DFT results

Calculations on the Si_Hf–H_i center in ferroelectric orthorhombic HfO2 (charge 0, spin 1/2, about C1 symmetry, nucleus: O with 1 Si at 1.64 Å and 2 Hf at 2.19 to 2.21 Å, 1.64 Å from the atom with the most spin) with r²SCAN on HSE06 geometries (remark: this charge is never the stable one; the electron may be partly the host's own; in a test radical the isotropic part was over 25% off the all-electron value) yield a ¹⁷O hyperfine coupling (A_xx + A_yy + A_zz)/3 of -60.4 MHz and an anisotropic part b of the ¹⁷O hyperfine interaction (A∥ = a_iso + 2b) of -12.8 MHz.
Calculations on the Mg_Al–v_Al center in θ-Al2O3 (charge -1, spin 3/2, on the Al site with 4 O at a mean 1.77 Å and the Al site with 6 O at a mean 1.93 Å, about Cs symmetry, nucleus: O with 3 Al at 1.93 to 1.97 Å, 8.94 Å from the atom with the most spin) with DD-PBE0 on HSE06 geometries (remark: the ground state is unsure) yield a ¹⁷O hyperfine coupling (A_xx + A_yy + A_zz)/3 of -21.9 MHz, an anisotropic part b of the ¹⁷O hyperfine interaction (A∥ = a_iso + 2b) of -43.5 MHz, an oxygen-17 quadrupole coupling constant (QCC) of -14.9 MHz and an integrated spin magnetization in the atom's Voronoi volume of 0.859 electrons.